| formula | symmetry | case | method | result |
|---|---|---|---|---|
| H2 Pd1 Rb2 | I4/mmm | (110) surface plane, 9.0-Å-thick slab | DFT (LDA) | EA 2.29 eV |
| Co2Ni2Cu | P-3m1 | (10-10) surface, 6.4 Å film | DFT-HSE06 | calculated band gap 0.00 eV |